DFT results

crystal	space group	case	theory	remark	result
Cs2MgSnP2	P-4m2	-	PBEsol	-	near-Fermi-level density of states (DOS, window half-width ≈ 0.2 eV) 0.398 states/eV per atom
InAl3N2As2	Cmm2	-	BLYP	-	near-Fermi-level density of states (DOS, window half-width ≈ 0.2 eV) 0.226 states/eV per atom
C6H6In2F2O4	P-1	P = 0.5 GPa	DD-RSH-CAM	-	calculated band gap 5.79 eV
CaTiIrAl	P4/nmm	under biaxial strain of -1% in the (110) plane	HSE06	-	calculated band gap 0.00 eV
C31H19N3	Cc	P = 4.5 GPa	SCC-DFTB+LJ (tight binding)	doubtful	hole effective mass mh* harmonically averaged over directions 7.082 m_e
Ni6AlSe2	I4mm	-	PBEsol	-	volume per atom 12.8 Å³ per atom
BaTiRuO6	P-31m	at 1.5 GPa	SevenNet-0 (machine-learned potential)	-	volume per atom 15.2 Å³ per atom
Ba2PdS	Fd-3m	-	PET-OMat-S (machine-learned potential)	-	S-wave velocity of the polycrystalline material 1.882 km/s; Debye temperature ΘD from the average sound velocity 191.3 K